Computed values

Within r²SCAN, Ca2Mn2C3 (calcium manganese carbide) (C2/m) is found to have a log moment slope with log volume of 3.41 and a hydrostatic bulk modulus of 99.4 GPa.